Relaxed structures from a DFT study of these cases:
- a 2-atom Fe cluster on α-cristobalite SiO2(101) with 4.9 F per nm²
- a single Fe adatom on α-cristobalite SiO2(101) with 4.9 F per nm²
- a 3-atom Fe cluster on α-cristobalite SiO2(101) with 4.9 F per nm²
- a 4-atom Fe cluster on α-cristobalite SiO2(101) with 4.9 F per nm²
- a 5-atom Fe cluster on α-cristobalite SiO2(101) with 4.9 F per nm²
- a 6-atom Fe cluster on α-cristobalite SiO2(101) with 4.9 F per nm²

They can include metastable forms and reference structures, such as a clean host or a free molecule. Learned potentials proposed many of the starting structures, and made any amorphous part.

A slab (F8Fe2H8O56Si32, net moment 6 μB), relaxed in rev-vdW-DF2 with the first 40 atoms held:
106
Lattice="12.8567 0 0 -2.0524 12.6918 0 0 0 26.7" pbc="T T F"
H 7.08 2.814 2
H 3.353 5.987 2
H -0.375 9.16 2
H 8.755 12.333 2
H 1.73 0.184 2.474
H 10.859 3.357 2.474
H 7.132 6.53 2.474
H 3.405 9.703 2.474
O 5.86 1.102 3.332
O 2.133 4.275 3.332
O 11.262 7.448 3.332
O 7.535 10.621 3.332
Si 6.589 2.542 3.355
Si 2.862 5.715 3.355
Si -0.866 8.888 3.355
Si 8.264 12.061 3.355
Si 2.254 0.294 3.843
O 9.267 0.518 3.774
Si 11.383 3.467 3.843
O 5.539 3.691 3.774
Si 7.656 6.64 3.843
O 1.812 6.864 3.774
Si 3.929 9.813 3.843
O 10.941 10.037 3.774
O 0 2.816 3.898
O 9.129 5.989 3.898
O 5.402 9.162 3.898
O 1.675 12.335 3.898
Si 5.232 0.017 4.345
O 2.383 1.84 4.29
Si 1.505 3.19 4.345
O 11.512 5.013 4.29
Si 10.634 6.363 4.345
O 7.785 8.186 4.29
Si 6.907 9.536 4.345
O 4.058 11.359 4.29
O 7.806 2.578 4.414
O 4.078 5.75 4.414
O 0.351 8.923 4.414
O 9.48 12.096 4.414
Si 9.104 1.715 4.865
O 10.415 2.674 4.892
Si 5.377 4.888 4.864
O 6.688 5.848 4.892
Si 1.651 8.061 4.865
O 2.962 9.019 4.891
Si 10.779 11.232 4.869
O -0.768 12.192 4.893
O 5.273 0.674 5.835
O 1.531 3.826 5.845
O 10.674 6.998 5.844
O 6.928 10.177 5.842
O 8.888 1.114 6.357
O 5.163 4.286 6.356
O 1.437 7.459 6.357
O 10.574 10.63 6.371
Si 4.69 0.378 7.32
O 0.201 2.117 7.335
Si 0.958 3.558 7.341
O 9.354 5.272 7.326
Si 10.1 6.714 7.333
O 5.639 8.445 7.345
Si 6.359 9.901 7.335
O 1.913 11.614 7.263
O 3.618 1.526 7.732
O -0.092 4.728 7.745
O 9.029 7.882 7.711
O 5.297 11.053 7.749
O 10.969 0.577 7.933
Si 9.5 1.265 7.86
O 7.251 3.751 7.924
Si 5.778 4.431 7.858
O 3.527 6.925 7.925
Si 2.057 7.616 7.856
O -0.174 10.124 7.934
Si -1.644 10.8 7.863
O 9.676 2.825 8.28
Si 8.761 4.157 8.346
O 5.949 5.992 8.283
O 2.246 9.178 8.261
Si 1.351 10.524 8.329
O -1.513 12.361 8.273
O 5.886 0.427 8.418
Si 12.476 0.999 8.353
O 2.167 3.596 8.424
O 11.293 6.783 8.43
Si 5.036 7.325 8.353
O 7.589 9.972 8.401
Si 3.469 2.72 8.829
Si -0.25 5.92 8.843
Si 8.864 9.068 8.799
Si 5.137 12.254 8.837
O 8.503 0.505 8.885
O 4.786 3.661 8.878
O 1.062 6.865 8.887
O 10.215 9.994 8.899
F 12.511 1.578 9.826
F 8.797 4.748 9.816
F 5.073 7.904 9.828
F 1.49 11.168 9.768
F 8.65 8.463 10.246
F 3.258 2.109 10.269
F -0.466 5.306 10.28
F 4.924 11.647 10.279
Fe 11.158 9.952 11.012
Fe -0.406 10.434 12.46

A slab (F8Fe3H8O56Si32, net moment 8 μB), relaxed in r2SCAN+rVV10 with the first 40 atoms held:
107
Lattice="12.8567 0 0 -2.0524 12.6918 0 0 0 26.7" pbc="T T F"
H 7.08 2.814 2
H 3.353 5.987 2
H -0.375 9.16 2
H 8.755 12.333 2
H 1.73 0.184 2.474
H 10.859 3.357 2.474
H 7.132 6.53 2.474
H 3.405 9.703 2.474
O 5.86 1.102 3.332
O 2.133 4.275 3.332
O 11.262 7.448 3.332
O 7.535 10.621 3.332
Si 6.589 2.542 3.355
Si 2.862 5.715 3.355
Si -0.866 8.888 3.355
Si 8.264 12.061 3.355
Si 2.254 0.294 3.843
O 9.267 0.518 3.774
Si 11.383 3.467 3.843
O 5.539 3.691 3.774
Si 7.656 6.64 3.843
O 1.812 6.864 3.774
Si 3.929 9.813 3.843
O 10.941 10.037 3.774
O 0 2.816 3.898
O 9.129 5.989 3.898
O 5.402 9.162 3.898
O 1.675 12.335 3.898
Si 5.232 0.017 4.345
O 2.383 1.84 4.29
Si 1.505 3.19 4.345
O 11.512 5.013 4.29
Si 10.634 6.363 4.345
O 7.785 8.186 4.29
Si 6.907 9.536 4.345
O 4.058 11.359 4.29
O 7.806 2.578 4.414
O 4.078 5.75 4.414
O 0.351 8.923 4.414
O 9.48 12.096 4.414
Si 9.105 1.719 4.843
Si 5.376 4.891 4.848
Si 1.648 8.066 4.845
Si 10.775 11.237 4.841
O 10.407 2.679 4.865
O 6.681 5.848 4.866
O 2.959 9.01 4.863
O -0.782 12.197 4.863
O 5.266 0.634 5.835
O 1.56 3.826 5.831
O 10.68 7.013 5.824
O 6.933 10.169 5.834
O 8.932 1.128 6.332
O 5.192 4.313 6.344
O 1.468 7.443 6.329
O 10.542 10.644 6.324
Si 1.05 3.635 7.345
Si 10.134 6.784 7.318
Si 4.731 0.431 7.352
O 0.241 2.246 7.428
O 9.356 5.377 7.353
Si 6.437 9.986 7.357
O 5.698 8.557 7.47
O 1.846 11.769 7.458
O -0.063 10.155 7.599
O 3.755 1.679 7.699
O 0.079 4.875 7.716
O 9.134 7.984 7.726
Si -1.496 10.839 7.712
Si 9.572 1.333 7.804
Si 5.827 4.504 7.821
Si 2.133 7.753 7.768
O 5.425 11.159 7.775
O 11.039 0.662 7.876
O 7.292 3.827 7.888
O 3.563 7.004 7.891
O 2.338 9.296 8.079
O -1.426 12.413 8.088
O 9.734 2.906 8.154
O 5.989 6.069 8.191
Si 12.552 1.011 8.301
Si 8.799 4.203 8.302
O 7.724 10.076 8.349
O 5.999 0.538 8.36
O 2.265 3.691 8.402
O 11.352 6.822 8.377
Si 5.066 7.376 8.353
Si 1.346 10.571 8.49
Si 3.569 2.828 8.8
Si -0.163 6.046 8.782
Si 9.012 9.215 8.75
O 10.378 10.105 8.838
Si 5.226 12.377 8.822
O 8.591 0.626 8.858
O 4.855 3.792 8.889
O 1.092 7.098 8.89
F 12.598 1.418 9.822
F 8.85 4.71 9.791
F 2.511 11.216 9.798
F 5.056 7.816 9.864
F 3.338 2.202 10.223
F -0.312 5.462 10.233
F 8.861 8.69 10.231
F 5.084 11.826 10.281
Fe 0.563 8.523 10.497
Fe 0.798 10.707 10.644
Fe -1.246 9.779 10.661

A slab (F8Fe3H8O56Si32, net moment 10 μB), relaxed in r2SCAN+rVV10 with the first 40 atoms held:
107
Lattice="12.8567 0 0 -2.0524 12.6918 0 0 0 26.7" pbc="T T F"
H 7.08 2.814 2
H 3.353 5.987 2
H -0.375 9.16 2
H 8.755 12.333 2
H 1.73 0.184 2.474
H 10.859 3.357 2.474
H 7.132 6.53 2.474
H 3.405 9.703 2.474
O 5.86 1.102 3.332
O 2.133 4.275 3.332
O 11.262 7.448 3.332
O 7.535 10.621 3.332
Si 6.589 2.542 3.355
Si 2.862 5.715 3.355
Si -0.866 8.888 3.355
Si 8.264 12.061 3.355
Si 2.254 0.294 3.843
O 9.267 0.518 3.774
Si 11.383 3.467 3.843
O 5.539 3.691 3.774
Si 7.656 6.64 3.843
O 1.812 6.864 3.774
Si 3.929 9.813 3.843
O 10.941 10.037 3.774
O 0 2.816 3.898
O 9.129 5.989 3.898
O 5.402 9.162 3.898
O 1.675 12.335 3.898
Si 5.232 0.017 4.345
O 2.383 1.84 4.29
Si 1.505 3.19 4.345
O 11.512 5.013 4.29
Si 10.634 6.363 4.345
O 7.785 8.186 4.29
Si 6.907 9.536 4.345
O 4.058 11.359 4.29
O 7.806 2.578 4.414
O 4.078 5.75 4.414
O 0.351 8.923 4.414
O 9.48 12.096 4.414
Si 9.105 1.721 4.844
Si 5.375 4.892 4.846
Si 10.78 11.239 4.843
O 10.409 2.673 4.87
O 6.681 5.845 4.868
Si 1.646 8.06 4.855
O 2.952 9.019 4.863
O -0.773 12.193 4.868
O 5.275 0.643 5.835
O 1.461 3.851 5.817
O 10.747 7.009 5.819
O 6.934 10.125 5.855
O 8.895 1.142 6.338
O 5.178 4.296 6.335
O 1.437 7.462 6.332
O 10.567 10.658 6.333
O 9.377 5.263 7.167
Si 4.721 0.352 7.323
Si 0.969 3.592 7.338
Si 10.154 6.694 7.278
O 5.53 8.446 7.314
Si 6.349 9.839 7.333
O 1.923 11.612 7.304
O 0.27 2.122 7.359
O 9.054 7.842 7.615
Si 9.512 1.291 7.824
O 3.676 1.495 7.751
Si 5.769 4.462 7.83
Si -1.685 10.797 7.825
O 5.364 11.043 7.752
O 10.985 0.647 7.889
O 7.261 3.841 7.908
O -0.061 4.711 7.854
Si 1.961 7.609 7.858
O -0.213 10.149 7.898
O 3.432 6.921 7.965
Si 8.788 4.199 8.207
O 2.193 9.175 8.224
Si 12.494 1.011 8.326
O 9.647 2.85 8.254
O 2.285 3.613 8.263
O 5.869 6.015 8.255
Si 4.941 7.332 8.325
Si 1.306 10.506 8.301
O -1.558 12.343 8.279
O 5.935 0.392 8.388
O 7.547 9.802 8.426
O 11.228 6.685 8.472
Si 8.907 9 8.723
O 8.539 0.516 8.844
Si 3.51 2.732 8.773
O 4.844 3.633 8.849
O 10.169 9.991 8.804
Si 5.192 12.25 8.806
O 0.909 6.968 8.862
Si -0.186 5.765 9.139
F 8.891 4.9 9.655
F 12.499 1.565 9.804
F 5.029 7.916 9.786
F 1.348 11.087 9.764
F 8.819 8.282 10.135
F 3.231 2.179 10.216
F 1.017 4.862 10.211
F 4.996 11.673 10.251
Fe 10.632 6.135 10.469
Fe -0.514 5.134 11.472
Fe 10.698 6.059 12.793

A slab (F8Fe3H8O56Si32, net moment 10 μB), relaxed in r2SCAN+rVV10 with the first 40 atoms held:
107
Lattice="12.8567 0 0 -2.0524 12.6918 0 0 0 26.7" pbc="T T F"
H 7.08 2.814 2
H 3.353 5.987 2
H -0.375 9.16 2
H 8.755 12.333 2
H 1.73 0.184 2.474
H 10.859 3.357 2.474
H 7.132 6.53 2.474
H 3.405 9.703 2.474
O 5.86 1.102 3.332
O 2.133 4.275 3.332
O 11.262 7.448 3.332
O 7.535 10.621 3.332
Si 6.589 2.542 3.355
Si 2.862 5.715 3.355
Si -0.866 8.888 3.355
Si 8.264 12.061 3.355
Si 2.254 0.294 3.843
O 9.267 0.518 3.774
Si 11.383 3.467 3.843
O 5.539 3.691 3.774
Si 7.656 6.64 3.843
O 1.812 6.864 3.774
Si 3.929 9.813 3.843
O 10.941 10.037 3.774
O 0 2.816 3.898
O 9.129 5.989 3.898
O 5.402 9.162 3.898
O 1.675 12.335 3.898
Si 5.232 0.017 4.345
O 2.383 1.84 4.29
Si 1.505 3.19 4.345
O 11.512 5.013 4.29
Si 10.634 6.363 4.345
O 7.785 8.186 4.29
Si 6.907 9.536 4.345
O 4.058 11.359 4.29
O 7.806 2.578 4.414
O 4.078 5.75 4.414
O 0.351 8.923 4.414
O 9.48 12.096 4.414
Si 9.103 1.718 4.847
Si 5.373 4.892 4.844
Si 1.646 8.062 4.846
Si 10.779 11.239 4.847
O 10.409 2.672 4.869
O 6.679 5.846 4.869
O 2.953 9.018 4.868
O -0.772 12.193 4.868
O 5.263 0.659 5.83
O 1.585 3.822 5.823
O 10.668 6.977 5.84
O 6.939 10.168 5.834
O 8.904 1.113 6.331
O 5.144 4.305 6.33
O 1.426 7.468 6.328
O 10.582 10.67 6.344
Si 4.721 0.395 7.325
Si 1.011 3.631 7.314
O 5.652 8.465 7.337
Si 6.392 9.9 7.327
O 1.925 11.654 7.331
O 0.246 2.2 7.361
O 9.392 5.341 7.43
Si 10.176 6.756 7.366
O 0.034 4.844 7.648
O 9.132 7.943 7.73
O 5.334 11.05 7.733
Si 9.509 1.288 7.821
O 3.674 1.546 7.752
O 7.273 3.814 7.797
Si 5.801 4.459 7.799
Si 2.045 7.628 7.807
Si -1.661 10.856 7.83
O 10.998 0.663 7.895
O 3.524 6.966 7.859
O -0.196 10.184 7.91
O 9.616 2.833 8.247
O 5.93 6.011 8.232
O 2.216 9.192 8.199
O -1.505 12.418 8.227
Si 12.501 1.056 8.31
Si 8.752 4.184 8.339
Si 5.027 7.337 8.297
Si 1.325 10.524 8.305
O 5.943 0.436 8.38
O 2.235 3.639 8.381
O 11.396 6.837 8.41
O 7.605 9.954 8.39
O 8.553 0.484 8.841
Si 3.522 2.769 8.793
O 4.846 3.681 8.844
Si 8.932 9.131 8.796
Si 5.182 12.258 8.791
O 1.1 6.886 8.885
O 10.203 10.118 8.862
Si -0.353 5.754 8.974
F 11.253 4.55 9.534
F 12.529 1.601 9.799
F 8.589 4.66 9.832
F 5.019 7.877 9.78
F 1.388 11.056 9.788
F 3.288 2.204 10.244
F 8.726 8.538 10.236
F 4.956 11.674 10.231
Fe 1.332 6.002 10.685
Fe -0.261 4.515 11.099
Fe 1.672 4.516 12.395

A slab (F8Fe3H8O56Si32, net moment 10 μB), relaxed in r2SCAN+rVV10 with the first 40 atoms held:
107
Lattice="12.8567 0 0 -2.0524 12.6918 0 0 0 26.7" pbc="T T F"
H 7.08 2.814 2
H 3.353 5.987 2
H -0.375 9.16 2
H 8.755 12.333 2
H 1.73 0.184 2.474
H 10.859 3.357 2.474
H 7.132 6.53 2.474
H 3.405 9.703 2.474
O 5.86 1.102 3.332
O 2.133 4.275 3.332
O 11.262 7.448 3.332
O 7.535 10.621 3.332
Si 6.589 2.542 3.355
Si 2.862 5.715 3.355
Si -0.866 8.888 3.355
Si 8.264 12.061 3.355
Si 2.254 0.294 3.843
O 9.267 0.518 3.774
Si 11.383 3.467 3.843
O 5.539 3.691 3.774
Si 7.656 6.64 3.843
O 1.812 6.864 3.774
Si 3.929 9.813 3.843
O 10.941 10.037 3.774
O 0 2.816 3.898
O 9.129 5.989 3.898
O 5.402 9.162 3.898
O 1.675 12.335 3.898
Si 5.232 0.017 4.345
O 2.383 1.84 4.29
Si 1.505 3.19 4.345
O 11.512 5.013 4.29
Si 10.634 6.363 4.345
O 7.785 8.186 4.29
Si 6.907 9.536 4.345
O 4.058 11.359 4.29
O 7.806 2.578 4.414
O 4.078 5.75 4.414
O 0.351 8.923 4.414
O 9.48 12.096 4.414
Si 9.104 1.718 4.847
Si 5.373 4.892 4.844
Si 1.646 8.062 4.846
Si 10.779 11.239 4.847
O 10.409 2.672 4.869
O 6.679 5.846 4.869
O 2.953 9.018 4.868
O -0.772 12.193 4.868
O 5.265 0.659 5.83
O 1.585 3.82 5.824
O 10.666 6.978 5.84
O 6.939 10.168 5.834
O 8.904 1.113 6.331
O 5.143 4.305 6.329
O 1.427 7.468 6.328
O 10.582 10.669 6.344
Si 4.72 0.396 7.324
Si 1.012 3.63 7.317
O 5.648 8.466 7.336
Si 6.389 9.901 7.326
O 1.922 11.656 7.329
O 0.243 2.2 7.363
O 9.388 5.341 7.428
Si 10.172 6.757 7.364
O 0.038 4.846 7.65
O 3.674 1.55 7.746
O 9.128 7.943 7.729
O 5.332 11.051 7.731
Si 9.508 1.288 7.821
O 7.27 3.814 7.798
Si 5.798 4.459 7.8
Si 2.044 7.631 7.808
Si -1.663 10.856 7.83
O 10.996 0.663 7.897
O 3.522 6.967 7.864
O -0.197 10.185 7.911
O 9.614 2.833 8.248
O 5.929 6.012 8.232
O 2.217 9.196 8.197
O -1.507 12.418 8.227
Si 12.499 1.057 8.312
Si 8.75 4.185 8.338
Si 5.026 7.338 8.298
Si 1.323 10.526 8.305
O 5.94 0.436 8.381
O 2.233 3.637 8.386
O 11.391 6.838 8.41
O 7.601 9.954 8.391
O 8.55 0.485 8.841
Si 3.522 2.767 8.794
O 4.844 3.683 8.845
Si 8.929 9.131 8.795
Si 5.18 12.259 8.791
O 1.094 6.895 8.887
O 10.2 10.118 8.862
Si -0.355 5.758 8.972
F 11.251 4.552 9.53
F 12.528 1.6 9.801
F 8.59 4.664 9.831
F 5.022 7.878 9.78
F 1.389 11.058 9.788
F 3.292 2.196 10.242
F 8.725 8.537 10.235
F 4.955 11.673 10.23
Fe 1.298 6.049 10.708
Fe -0.302 4.568 11.127
Fe 1.524 4.716 12.556

A slab (F8Fe3H8O56Si32, net moment 10 μB), relaxed in r2SCAN+rVV10 with the first 40 atoms held:
107
Lattice="12.8567 0 0 -2.0524 12.6918 0 0 0 26.7" pbc="T T F"
H 7.08 2.814 2
H 3.353 5.987 2
H -0.375 9.16 2
H 8.755 12.333 2
H 1.73 0.184 2.474
H 10.859 3.357 2.474
H 7.132 6.53 2.474
H 3.405 9.703 2.474
O 5.86 1.102 3.332
O 2.133 4.275 3.332
O 11.262 7.448 3.332
O 7.535 10.621 3.332
Si 6.589 2.542 3.355
Si 2.862 5.715 3.355
Si -0.866 8.888 3.355
Si 8.264 12.061 3.355
Si 2.254 0.294 3.843
O 9.267 0.518 3.774
Si 11.383 3.467 3.843
O 5.539 3.691 3.774
Si 7.656 6.64 3.843
O 1.812 6.864 3.774
Si 3.929 9.813 3.843
O 10.941 10.037 3.774
O 0 2.816 3.898
O 9.129 5.989 3.898
O 5.402 9.162 3.898
O 1.675 12.335 3.898
Si 5.232 0.017 4.345
O 2.383 1.84 4.29
Si 1.505 3.19 4.345
O 11.512 5.013 4.29
Si 10.634 6.363 4.345
O 7.785 8.186 4.29
Si 6.907 9.536 4.345
O 4.058 11.359 4.29
O 7.806 2.578 4.414
O 4.078 5.75 4.414
O 0.351 8.923 4.414
O 9.48 12.096 4.414
Si 9.102 1.719 4.845
Si 5.376 4.895 4.849
Si 1.643 8.068 4.836
O 10.408 2.672 4.869
O 6.681 5.85 4.869
O 2.96 9.005 4.867
Si 10.786 11.229 4.856
O -0.782 12.204 4.863
O 5.265 0.634 5.838
O 1.543 3.836 5.829
O 10.665 6.996 5.832
O 6.941 10.177 5.831
O 8.875 1.138 6.335
O 1.371 7.454 6.3
O 10.671 10.573 6.327
O 5.182 4.348 6.357
Si 4.717 0.369 7.338
O 0.212 2.138 7.283
Si 0.972 3.559 7.312
O 9.361 5.313 7.337
Si 10.116 6.743 7.324
O 5.639 8.48 7.319
Si 6.393 9.915 7.321
O 1.986 11.613 7.415
O 3.694 1.565 7.713
O -0.072 4.718 7.728
O 3.492 6.926 7.747
O 9.073 7.904 7.73
O 5.339 11.062 7.745
Si 9.503 1.304 7.816
Si 2.021 7.632 7.76
Si -1.585 10.782 7.828
O 10.967 0.646 7.861
O 7.237 3.859 7.948
Si 5.761 4.498 7.859
O -0.12 10.158 8.048
O -1.554 12.365 8.123
O 9.632 2.857 8.237
Si 4.952 7.361 8.236
O 2.258 9.165 8.191
Si 12.486 0.998 8.258
Si 8.761 4.202 8.332
O 5.877 6.055 8.323
O 5.958 0.48 8.387
O 2.172 3.577 8.393
O 11.329 6.78 8.388
O 7.603 9.951 8.386
Si 1.356 10.672 8.626
Si 3.491 2.741 8.79
Si -0.223 5.925 8.789
O 1.09 6.853 8.823
Si 8.927 9.117 8.786
O 10.228 10.05 8.831
Si 5.184 12.289 8.784
O 8.55 0.516 8.852
O 4.77 3.72 8.857
F 0.647 12.102 9.54
F 12.542 1.536 9.738
F 4.774 8.04 9.687
F 8.835 4.756 9.804
Fe 2.969 9.555 10.146
F 3.306 2.159 10.238
F -0.427 5.345 10.232
F 8.702 8.531 10.227
F 4.986 11.672 10.227
Fe 1.603 11.071 11.012
Fe 2.269 9.277 12.316

A slab (F8Fe3H8O56Si32, net moment 8 μB), relaxed in r2SCAN+rVV10 with the first 40 atoms held:
107
Lattice="12.8567 0 0 -2.0524 12.6918 0 0 0 26.7" pbc="T T F"
H 7.08 2.814 2
H 3.353 5.987 2
H -0.375 9.16 2
H 8.755 12.333 2
H 1.73 0.184 2.474
H 10.859 3.357 2.474
H 7.132 6.53 2.474
H 3.405 9.703 2.474
O 5.86 1.102 3.332
O 2.133 4.275 3.332
O 11.262 7.448 3.332
O 7.535 10.621 3.332
Si 6.589 2.542 3.355
Si 2.862 5.715 3.355
Si -0.866 8.888 3.355
Si 8.264 12.061 3.355
Si 2.254 0.294 3.843
O 9.267 0.518 3.774
Si 11.383 3.467 3.843
O 5.539 3.691 3.774
Si 7.656 6.64 3.843
O 1.812 6.864 3.774
Si 3.929 9.813 3.843
O 10.941 10.037 3.774
O 0 2.816 3.898
O 9.129 5.989 3.898
O 5.402 9.162 3.898
O 1.675 12.335 3.898
Si 5.232 0.017 4.345
O 2.383 1.84 4.29
Si 1.505 3.19 4.345
O 11.512 5.013 4.29
Si 10.634 6.363 4.345
O 7.785 8.186 4.29
Si 6.907 9.536 4.345
O 4.058 11.359 4.29
O 7.806 2.578 4.414
O 4.078 5.75 4.414
O 0.351 8.923 4.414
O 9.48 12.096 4.414
Si 9.102 1.718 4.847
Si 5.377 4.895 4.847
Si 1.644 8.064 4.84
Si 10.782 11.233 4.849
O 10.406 2.674 4.867
O 6.682 5.848 4.866
O 2.959 9.002 4.86
O -0.782 12.202 4.861
O 5.25 0.638 5.835
O 1.542 3.831 5.832
O 10.663 6.996 5.832
O 6.966 10.199 5.817
O 8.887 1.142 6.341
O 1.414 7.42 6.306
O 10.622 10.6 6.321
O 5.186 4.35 6.356
Si 4.713 0.413 7.348
Si 0.998 3.605 7.331
Si 10.114 6.767 7.326
O 5.653 8.496 7.258
Si 6.401 9.934 7.296
O 0.193 2.211 7.361
O 9.385 5.327 7.373
O 1.949 11.691 7.475
O 3.72 1.636 7.713
O 0.005 4.821 7.731
Si 2.08 7.724 7.744
O 9.077 7.934 7.725
O 5.338 11.078 7.7
Si 9.51 1.3 7.826
Si 5.782 4.518 7.849
O 3.521 6.971 7.821
Si -1.591 10.814 7.8
O 10.981 0.658 7.876
O 7.253 3.866 7.932
O -0.13 10.173 7.926
O 2.315 9.291 7.955
O -1.526 12.399 8.104
Si 5.013 7.393 8.229
Si 12.495 1.016 8.287
O 9.633 2.854 8.251
Si 8.768 4.203 8.345
O 5.925 6.08 8.28
O 5.983 0.521 8.362
O 2.202 3.637 8.402
O 11.336 6.835 8.383
O 7.594 9.966 8.379
Si 1.333 10.627 8.592
Si 3.517 2.795 8.805
Si -0.198 6.021 8.775
Si 8.932 9.152 8.779
O 10.226 10.094 8.821
Si 5.178 12.292 8.755
O 8.56 0.496 8.856
O 4.794 3.777 8.875
O 1.09 7.019 8.859
F 0.679 11.958 9.632
F 4.957 8.099 9.672
F 12.541 1.501 9.785
F 8.826 4.744 9.821
Fe 3.1 9.543 9.995
F 3.315 2.207 10.243
F -0.345 5.481 10.245
F 8.718 8.563 10.219
F 4.922 11.616 10.166
Fe 1.447 8.2 10.792
Fe 1.26 10.427 10.855

A slab (F8Fe3H8O56Si32, net moment 8 μB), relaxed in r2SCAN+rVV10 with the first 40 atoms held:
107
Lattice="12.8567 0 0 -2.0524 12.6918 0 0 0 26.7" pbc="T T F"
H 7.08 2.814 2
H 3.353 5.987 2
H -0.375 9.16 2
H 8.755 12.333 2
H 1.73 0.184 2.474
H 10.859 3.357 2.474
H 7.132 6.53 2.474
H 3.405 9.703 2.474
O 5.86 1.102 3.332
O 2.133 4.275 3.332
O 11.262 7.448 3.332
O 7.535 10.621 3.332
Si 6.589 2.542 3.355
Si 2.862 5.715 3.355
Si -0.866 8.888 3.355
Si 8.264 12.061 3.355
Si 2.254 0.294 3.843
O 9.267 0.518 3.774
Si 11.383 3.467 3.843
O 5.539 3.691 3.774
Si 7.656 6.64 3.843
O 1.812 6.864 3.774
Si 3.929 9.813 3.843
O 10.941 10.037 3.774
O 0 2.816 3.898
O 9.129 5.989 3.898
O 5.402 9.162 3.898
O 1.675 12.335 3.898
Si 5.232 0.017 4.345
O 2.383 1.84 4.29
Si 1.505 3.19 4.345
O 11.512 5.013 4.29
Si 10.634 6.363 4.345
O 7.785 8.186 4.29
Si 6.907 9.536 4.345
O 4.058 11.359 4.29
O 7.806 2.578 4.414
O 4.078 5.75 4.414
O 0.351 8.923 4.414
O 9.48 12.096 4.414
Si 9.105 1.72 4.846
Si 5.374 4.893 4.843
Si 1.646 8.061 4.85
Si 10.779 11.237 4.844
O 10.409 2.672 4.868
O 6.679 5.845 4.868
O 2.951 9.02 4.864
O -0.775 12.195 4.866
O 5.246 0.669 5.833
O 1.538 3.839 5.81
O 10.681 6.976 5.84
O 6.949 10.168 5.832
O 8.911 1.125 6.334
O 5.162 4.301 6.332
O 1.446 7.466 6.332
O 10.589 10.644 6.332
Si 4.753 0.367 7.338
Si 1.016 3.63 7.315
O 5.696 8.435 7.324
Si 6.424 9.875 7.328
O 1.961 11.63 7.325
O 0.318 2.173 7.414
O 9.46 5.306 7.428
Si 10.211 6.739 7.371
O 0.018 4.803 7.702
O 9.142 7.901 7.743
O 11.039 0.649 7.842
Si 9.549 1.273 7.813
O 7.323 3.808 7.763
Si 5.852 4.45 7.786
O 3.556 6.954 7.842
Si 2.074 7.616 7.814
Si -1.63 10.811 7.808
O 5.361 11.011 7.755
O 3.7 1.484 7.855
O -0.161 10.146 7.869
O 5.959 5.993 8.241
O 2.263 9.183 8.195
O -1.469 12.372 8.197
Si 12.537 1.005 8.309
O 9.66 2.81 8.273
O 2.331 3.684 8.265
Si 8.797 4.164 8.333
Si 5.054 7.322 8.29
Si 1.35 10.496 8.291
O 5.998 0.417 8.363
O 11.426 6.836 8.415
O 7.643 9.934 8.381
O 8.606 0.451 8.831
Si 3.564 2.804 8.754
O 4.924 3.64 8.842
Si 8.961 9.102 8.797
O 10.244 10.073 8.848
Si 5.229 12.236 8.794
O 1.118 6.904 8.884
Si -0.339 5.748 9.012
F 11.312 4.646 9.654
F 12.534 1.467 9.819
F 8.614 4.646 9.82
F 5.051 7.874 9.766
F 1.381 11.045 9.769
F 8.75 8.529 10.243
F 4.992 11.683 10.243
F 3.195 2.4 10.272
Fe 1.163 5.946 10.613
Fe 1.712 3.774 11.308
Fe -0.325 4.516 11.359
